DFT results

Compound & System & Theory & Remark & Initial-state O 1s core-level binding energy shift relative to the O average in the defect-free film [eV] & Initial-state O 1s core-level shift (CLS) from the same atom's binding energy in the pristine structure [eV] \\
\hline
a-InGaZnO$_4$ cooled at a rate of 270 × 10¹² K/s & O atom (bonded to 2 Ga and 1 Zn; 3.69 Å from the defect) at interstitial H (charge -1; as a hydroxyl; nearest metals Ga at 2.5 Å, In at 2.7 Å, Zn at 3.0 Å, In at 3.4 Å and In at 3.5 Å) & r2SCAN meta-GGA & not checked against measurements; a learned potential made the glass; it may ionize in a larger cell; metals trap two of the electrons, and in HSE06 such forms are almost never as stable as charge +1; without the cell's charged background, about 0.2 eV higher per unit of positive charge; with the core hole its sign may differ & 0.30 & 0.30 \\